Simulation summary

* Zn2Sn2As3P in C2: r2SCAN+rVV10 and r2SCAN position of the strongest infrared absorption band 327 cm⁻¹, IIR of the strongest band 261 km/mol, ΣI_IR 1631 km/mol, highest polar LO phonon frequency 336 cm⁻¹
* InB₄O₇ in No. 31: r2SCAN and HSE06 elastic constant C44 89.0 GPa, elastic constant C55 119 GPa, elastic constant C66 111 GPa
* C4H18Cl6Hg3N2O2S2 in P-1, electrons: HSE06 + SOC S at carrier concentration 1e+18 cm⁻³ and T = 900 K -654 μV/K, S at carrier concentration 1e+19 cm⁻³ and T = 900 K -456 μV/K, S at carrier concentration 1e+20 cm⁻³ and T = 900 K -259 μV/K, S at carrier concentration 1e+21 cm⁻³ and T = 900 K -68 μV/K
* alpha-beryllium sulfate, holes: r2SCAN + SOC (remark: The holes are so heavy that they may hop rather than move in bands, which the calculation assumes) S at carrier concentration 1e+18 cm⁻³ and T = 300 K 854 μV/K, S at carrier concentration 1e+19 cm⁻³ and T = 300 K 655 μV/K, S at carrier concentration 1e+20 cm⁻³ and T = 300 K 457 μV/K, S at carrier concentration 1e+21 cm⁻³ and T = 300 K 261 μV/K
* PrMnGeO5 in P-1: r2SCAN+U root-mean-square displacement of Pr along one axis at 0 K 0.033 Å, root-mean-square displacement of Mn along one axis at 0 K 0.038 Å, root-mean-square displacement of Ge along one axis at 0 K 0.035 Å, root-mean-square displacement of O along one axis at 0 K 0.056 Å
* TbCuB₅O₁₀ in No. 72: r2SCAN root-mean-square displacement of Tb along one axis at 298 K 0.068 Å, root-mean-square displacement of Cu along one axis at 298 K 0.079 Å, root-mean-square displacement of B along one axis at 298 K 0.073 Å, root-mean-square displacement of O along one axis at 298 K 0.089 Å
* β-tantalum in No. 136, Ta 4f, reference: tantalum, in space group 229: r2SCAN binding energy relative to the Fermi level 21.90 eV, core-level binding energy shift 0.30 eV, initial-state contribution to the core-level shift 0.22 eV, final-state contribution to the CLS 0.08 eV
* In(NO3)3 in Cc, electrons: HSE06 + SOC (remark: The electrons are so heavy that they may hop rather than move in bands, which the calculation assumes) S at carrier concentration 1e+18 cm⁻³ and T = 300 K -766 μV/K, S at carrier concentration 1e+19 cm⁻³ and T = 300 K -567 μV/K, S at carrier concentration 1e+20 cm⁻³ and T = 300 K -369 μV/K, S at carrier concentration 1e+21 cm⁻³ and T = 300 K -169 μV/K
* FeRuP₄ (iron ruthenium phosphide) in No. 10, mobile electrons: r2SCAN + SOC (remark: The undoped crystal's own electrons and holes change the coefficient by 10 μV/K or more up to 10¹⁹ per cm³ at 600 K and up to 10²⁰ at 900 K, and the second set's often at heavier doping and lower temperature too. Those values, of which some even have their sign reversed, hang on the gap, and on giving electrons and holes the same relaxation time. r2SCAN usually makes a gap too narrow. HSE06 gives these bands a gap of 1.11 eV) S at carrier concentration 1e+18 cm⁻³ and T = 900 K 54 μV/K, S at carrier concentration 1e+19 cm⁻³ and T = 900 K -17 μV/K, S at carrier concentration 1e+20 cm⁻³ and T = 900 K -296 μV/K, S at carrier concentration 1e+21 cm⁻³ and T = 900 K -180 μV/K
* intermetallic YAuSn in No. 186: HSE06 + SOC undoped electrical conductivity over relaxation time along the a axis at room temperature 61 ×10¹⁸ per Ω m s, undoped electrical conductivity over relaxation time along the a axis at 600 K 63 ×10¹⁸ per Ω m s, undoped electrical conductivity over relaxation time along the a axis at 900 K 67 ×10¹⁸ per Ω m s, conductivity-to-relaxation-time ratio (undoped, c direction, 300 K) 22 ×10¹⁸ per Ω m s, conductivity-to-relaxation-time ratio (undoped, c direction, 600 K) 23 ×10¹⁸ per Ω m s, conductivity-to-relaxation-time ratio (undoped, c direction, 900 K) 26 ×10¹⁸ per Ω m s
* Sr₄Bi₂O (strontium bismuth oxide) in No. 139, holes: r2SCAN + SOC (remark: The undoped crystal's own electrons and holes change the coefficient by 10 μV/K or more up to 10¹⁸ per cm³ at 900 K, and the second set's often at heavier doping and lower temperature too. Those values hang on the gap, and on giving electrons and holes the same relaxation time. r2SCAN usually makes a gap too narrow. HSE06 gives these bands a gap of 0.86 eV) S at carrier concentration 1e+18 cm⁻³ and T = 900 K 434 μV/K, S at carrier concentration 1e+19 cm⁻³ and T = 900 K 368 μV/K, S at carrier concentration 1e+20 cm⁻³ and T = 900 K 185 μV/K, S at carrier concentration 1e+21 cm⁻³ and T = 900 K 50 μV/K
* Ba₂MnZrSe₅ (barium manganese zirconium selenide) in No. 36, 600 K: r2SCAN+rVV10 frequency at 50% cumulative lattice thermal conductivity for 100 nm grains 37 cm⁻¹, frequency at 90% cumulative lattice thermal conductivity for 100 nm grains 98 cm⁻¹
* CoInTiS₃ (cobalt indium titanium sulfide) in No. 11, 300 K: r2SCAN+rVV10 lattice thermal conductivity along the a axis within a single 100 nm grain 0.44 W/m-K, b-axis lattice thermal conductivity of a single 100 nm grain 2.5 W/m-K, lattice thermal conductivity κL of an individual 100 nm crystallite along the c axis 0.59 W/m-K
* LaRuGe₃ (lanthanum ruthenium germanide) in No. 107: r2SCAN root-mean-square displacement of La along one axis at 0 K 0.036 Å, root-mean-square displacement of Ru along one axis at 0 K 0.033 Å, root-mean-square displacement of Ge along one axis at 0 K 0.043 Å
* Y₆MnSn₂S₁₄ (yttrium manganese tin sulfide) in No. 143: r2SCAN (remark: without LO-TO splitting) highest-frequency Γ mode without LO–TO splitting 393 cm⁻¹
* Ta₂O₅ (tantala) in No. 63, 600 K: r2SCAN lattice thermal conductivity along the a axis within a single 100 nm grain 4.7 W/m-K, b-axis lattice thermal conductivity of a single 100 nm grain 1.8 W/m-K, lattice thermal conductivity κL of an individual 100 nm crystallite along the c axis 1.9 W/m-K
* Zr3Zn3N in Fd-3m: r2SCAN average vibrational frequency of the zirconium atoms 167 cm⁻¹, average vibrational frequency of the zinc atoms 154 cm⁻¹, average vibrational frequency of the nitrogen atoms 467 cm⁻¹
* Sr4SeS3 in P4/mmm, at 300 K: r2SCAN+rVV10 κL 9.0 W/m-K, monoisotopic lattice thermal conductivity 9.1 W/m-K, lattice thermal conductivity at a crystallite size of 100 nm 5.2 W/m-K, lattice thermal diffusivity 6.4 mm²/s, isochoric heat capacity Cv 1.41 MJ/(m³ K), heat-capacity-weighted anharmonic phonon linewidth as a percentage of frequency 1.1
* CaMg₂(PO₄)₂ in No. 147: r2SCAN highest polar LO phonon frequency 1267 cm⁻¹
* La6Mg22Al in Fm-3m: r2SCAN root-mean-square displacement of La along one axis at 0 K 0.045 Å, root-mean-square displacement of Mg along one axis at 0 K 0.064 Å, root-mean-square displacement of Al along one axis at 0 K 0.069 Å
* D022 VNi₃: r2SCAN TCR at room temperature 0.39 % per K, resistivity ρ at T = 77 K 1.3 uOhm cm, electrical resistivity ρ at room temperature of a 8 nm wire oriented along the most favourable of the three axes 27 uOhm cm, electronic mean free path λ at room temperature weighted by contribution to the current 9.6 nm, Drude scattering time τ at room temperature 24 fs, electronic thermal conductivity κe at room temperature estimated using the Wiedemann-Franz law 54 W/m-K
* RbK2Zn2F7 in I4/mmm, at 300 K: r2SCAN heat-carrier mean free path (median) 11 nm, κ-weighted median phonon speed 2.4 km/s, median lifetime of heat-carrying phonons 4.6 ps
* half-Heusler HfRhSb: HSE06 + SOC Seebeck coefficient α at 900 K without doping 244 μV/K
* Sc₃Se₄ (scandium selenide) in No. 65: r2SCAN electron–phonon mass-enhancement parameter λ 0.23, relative contribution of the three lowest phonon branches to λ 9 %, SC transition temperature (Tc) 0.00 K, anisotropic superconducting transition temperature 0.22 K, renormalized Sommerfeld coefficient γ0(1 + λep) 5.9 mJ/(K² mol of formula units), electronic density of states N(EF) for both spin directions 0.29 per eV per atom
* ZnGaAlTeSe₃ in No. 1: r2SCAN and r2SCAN+rVV10 (remark: signs depend on the cell's orientation) r63^ion -0.25 pm/V, r41^ion -0.20 pm/V, r52^ion -0.21 pm/V, r11^ion -0.28 pm/V, r23^ion -0.22 pm/V, r53^ion -0.20 pm/V
* Ag2InGaTe4 in I-42m: r2SCAN+rVV10 (remark: may be too low, without LO-TO splitting) high-frequency edge of the phonon DOS 220 cm⁻¹
* Y₄O₄S₃ in No. 38: r2SCAN largest squared electromechanical coupling factor for thickness-shear vibration 2.0 %, largest thin-film piezoelectric coefficient e31,f 0.43 C/m2, highest figure of merit for piezoelectric energy harvesting 1.1 GPa
* rutile MnF2 in P42/mnm, at 300 K: r2SCAN+U force from third-order IFCs as % of that from second-order IFCs at classical thermal displacements 23, percent 4-phonon contribution to τ⁻¹ of heat-carrying phonons 16, percentage of lattice thermal conductivity from wave-like tunnelling 5
* Zn2Si2AsP3 in C2: r2SCAN effective e33 along the optimum direction 0.09 C/m2, maximum longitudinal piezoelectric strain coefficient 0.6 pC/N, maximum shear piezoelectric response d_shear 1.6 pC/N, magnitude of the hydrostatic piezoelectric coefficient dh 0.3 pC/N, maximum longitudinal piezoelectric voltage coefficient 5.8 mV m/N, max. thickness-mode k² 0.0 %
* K2BaCr2O8 in R-3m, electrons: HSE06 + SOC highest power factor normalised by the relaxation time at room temperature 14 ×10¹⁰ W/(m K² s), highest power factor normalised by the relaxation time at 600 K 16 ×10¹⁰ W/(m K² s), highest power factor normalised by the relaxation time at 900 K 15 ×10¹⁰ W/(m K² s)
* Ba2SrO3 in Immm: r2SCAN square root of the a-axis mean-square displacement of O at 298 K 0.107 Å, rms displacement u_rms of O along [010] at T = 298 K 0.111 Å, square root of the c-axis mean-square displacement (MSD) of O at 298 K 0.106 Å
* SrBiO₂Cl in No. 63: r2SCAN root-mean-square displacement of Sr along one axis at 0 K 0.043 Å, root-mean-square displacement of Bi along one axis at 0 K 0.032 Å, root-mean-square displacement of O along one axis at 0 K 0.058 Å, root-mean-square displacement of Cl along one axis at 0 K 0.068 Å